Calculations on scandium niobate in No. 65 (uniaxial strain ε = -0.75% along [100]) with DFT-PBE yield a ΔE vs. the undeformed cell of 0.896 meV/atom and a σ_uniaxial (tensile > 0) of -3.098 GPa.